r2SCAN+rVV10 gives ordered Mg0.25Zn0.75O (space group #31) a density of 5.03 g/cm³, an energy above competing phases of 31 meV/atom and a cohesive energy of 4.24 eV/atom. DFT-r2SCAN gives Ba11SrLu23AgO48 (space group #6) a volume of 14.9 Å³/atom. DFT-r2SCAN predicts that a (112)-oriented orthorhombic perovskite LaGaO3 surface has an ionization potential of 6.40 eV. DFT-r2SCAN gives BaLaAu3Zn (space group #11) a magnetic moment of 0.00 μB/atom. DFT-r2SCAN gives a (131)-oriented Mg2SiO4 surface (space group #36) a surface energy of 0.93 J/m2. r2SCAN+rVV10 predicts that Cs5Li6Sc36In27Te74 (space group #146) has a volume of 30.5 Å³/atom. r2SCAN+rVV10 gives Ac3SbAsN (space group #62) a formation energy of -1.54 eV/atom. r2SCAN+rVV10 gives CsMgSiTe3 (space group P21/c) a density of 4.25 g/cm³, an energy above competing phases of -11 meV/atom and a cohesive energy of 3.30 eV/atom.